{"compound": "MgGeF4", "space_group": "C2", "method": "r²SCAN+rVV10", "conduction-band mass along the layers [m₀]": 1.3, "n-type DOS effective mass [m₀]": 2.8, "effective density of states in the conduction band at 300 K [per cm³]": 1.2e+20, "energy separation to the next conduction band [eV]": 0.65, "mh* [m₀]": 3.0, "hole mass mh along the layers [m₀]": 2.2}
{"compound": "MgZr2Zn2", "space_group": "P4/mbm", "method": "DFT (r2SCAN)", "absolute value of eQV_zz/h at the zirconium nucleus [MHz]": 33.6, "position of the highest-frequency peak in the zirconium NQR spectrum [MHz]": 9.99, "electric field gradient (EFG) Vzz at zinc nuclei [×10²¹ V/m²]": -2.06, "EFG asymmetry (Zn)": 0.38, "absolute value of eQV_zz/h at the zinc nucleus [MHz]": 6.08, "position of the highest-frequency peak in the zinc NQR spectrum [MHz]": 1.78}